We ran HSE06 hybrid DFT on the (010) surface of CuHgO2 in C2/m (7.5 Å film) (remark: doubtful: it includes the strain energy of another functional's geometry) and found that its surface energy is 1.6 J/m².